[HSE06] cubic diamond (C), substitutional Zn impurity (Zn_C), charge -1, spin 1/2, about C3v symmetry, nucleus: C with 3 C at 1.49 to 1.51 Å and 1 Zn at 1.78 Å, 2.93 Å from the atom with the most spin, mean of 3 alike: smallest-magnitude principal value of the ¹³C hyperfine tensor = 0.13 MHz, principal ¹³C hyperfine coupling constant of intermediate magnitude = -0.40 MHz, A(¹³C) principal value (largest in magnitude) = 18.6 MHz, core-polarization contribution to the ¹³C isotropic hyperfine coupling constant = -6.73 MHz
[HSE06] 4H-SiC [P63mc], vanadium (V, which isn't a vacancy) on Si's site next to a vacancy of C, 4H polytype, charge 0, spin 1/2, on the hexagonal site of C and the hexagonal site of Si, about Cs symmetry, nucleus: C with 3 Si at 1.86 to 1.89 Å and 1 V at 2.05 Å, 2.05 Å from the atom with the most spin: smallest-magnitude principal value of the ¹³C hyperfine tensor = -17.2 MHz, principal ¹³C hyperfine coupling constant of intermediate magnitude = -17.6 MHz, A(¹³C) principal value (largest in magnitude) = -19.3 MHz, core-polarization contribution to the ¹³C isotropic hyperfine coupling constant = 2.87 MHz